formula, space group, system, method, calculated Eg [eV]
GaAl2N2P, Cm, "+2.4% (100) biaxial strain, out-of-plane dimension fixed", hybrid DFT (HSE06), 1.2